Within DFT (PBEsol), SrCa$_2$WN$_4$ (Pmn2$_1$, orthorhombic) (remark: doubtful: the pseudopotential, basis or grid may have caused an error) is found to have a reflectance at 589 nm of 18.92 %, a refractive index at 589 nm of 2.540, a refractive index at 193 nm of 2.130 and an extinction coefficient at 193 nm of 1.589. ordered Zn$_{0.4}$Hg$_{0.6}$Te (I-4m2, tetragonal) was studied in DFT (PBEsol), where its formation energy equals -0.23 eV/atom. Ba$_2$Mg$_4$CoPt (Pm, monoclinic) was studied in SOGGA11, where its magnetic moment equals 0.08 μB/atom. Within MACE-MPA-0 (machine-learned potential), Sc$_3$ZrPd$_2$ (P4/mmm, tetragonal) is found to have a bulk modulus of 85 GPa. RuPt$_2$CoGe$_2$ (P-6m2, hexagonal) was studied in DFT-LDA, where its formation energy equals -0.16 eV/atom. marcasite iron disulphide (+1.2% strain applied along the [010] axis) was studied in TPSS, where its hole mass (harmonic mean over directions) equals 0.883 m_e, its energy relative to the unstrained cell equals 2.254 meV/atom and its uniaxial stress, positive in tension equals 4.468 GPa. Nb$_2$WCo$_4$Cu (Pmmm, orthorhombic) was studied in PET-OMat-S (machine-learned potential), where its bulk modulus equals 207 GPa. CoNiAlSi$_2$ (Pm, monoclinic) was studied in hybrid DFT (HSE06), where its density of states within about 0.4 eV of the Fermi level equals 0.160 states/eV per atom.